Formula	Space group	System	Functional	Result
Bi12O6GeS11	No. 35	-	r²SCANh	calculated widest gap in the density of states around EF 0.842 eV; calculated energy gap between occupied and unoccupied states 0.842 eV; largest local spin magnetic moment μ_spin 0.674 Bohr magnetons
intermetallic Zr2PtGa3	No. 194	neutral Zr-on-Pt antisite, 36-atom supercell	LDA	D(E) averaged from about 0.4 eV below to about 0.4 eV above EF 0.796 states/eV per atom